Simulation summary

Task: estimate the r2SCAN result for the (111) surface plane of beta-Co (10.0 Å film) (remark: doubtful: it includes the strain energy of another functional's geometry).
Answer: surface energy 2.80 J m⁻²
Experiment gives Co (Fm-3m) a mean surface energy of 1.95 J/m² (solid-vapour, near melting point).

Q: What does r2SCAN+D3(BJ) give for a sheet of In2 S1 Se1 [P63mc] (3 layers)?
A: The calculated electronic band gap is 1.39 eV.

Task: estimate the WC result for a (100) film of TiGeSb (about 7 Å thick, with Lu for the outermost Sb).
Answer: calculated electronic band gap 0.00 eV

Q: What does PBE give for Cd substituting for Al (site 3 of 3) in ZrAl3 [C2/m] (1 in 24)?
A: The substitution energy E_sub is 0.83 eV.